Calculated properties

orthorhombic ordered PtGe0.5Si0.5(100) surface (space group Pmn2_1, #31), film 7.3 angstroms in thickness
functional: GGA-PBEsol
WF: 4.82 eV

Pb2SSe (space group P3m1), (11-20) surface, 7.6 Å film
functional: GGA-PBEsol
CBM depth below vacuum: 3.09 eV

tetragonal ordered Sc0.5Al0.5N (space group P4/mmm, #123)
functional: MACE-MPA-0 (machine-learned potential)
bulk elastic modulus: 225 GPa

trigonal As3Ga2In (space group P3m1, #156), Sn-for-As substitution (site 5 of 6), on 1 of 18 sublattice sites
functional: GGA-PBE
remark: doubtful: the moment doesn't fit the electron count, so bands are partly filled on this k-mesh
total spin moment ms of the cell: 0.771 μ_B
max. atomic spin moment ms: 0.132 μ_B